Calculated properties

Compound, Symmetry, Case, Method, Specific surface energy [J/m2]
Ag3 As2 Ca3 Sb1, P-62m, "(10-10) surface, 12.5 Å film", PET-OMat-S (machine-learned potential), 0.8